First-principles data

We ran DFT (PBEsol) on KGaF4 [I-4m2] and found that its calculated E_g^dir is 5.030 eV.